tetragonal Cu₃InSe₄ [I4̄2m, No. 121] was studied in PBEsol, where its atomic volume equals 21.7 Å3/atom. Within r²SCAN, tetragonal TlBa₂AgTe₄ [I4̄2m, No. 121] is found to have an ε_∞ of 10.04, a frequency of the lowest Γ-point optical mode of 34 1/cm, a highest zone-centre vibrational frequency including the LO shift of 150 1/cm, an average transverse effective charge of thallium of 3.13 e and a highest principal index of refraction of 3.42.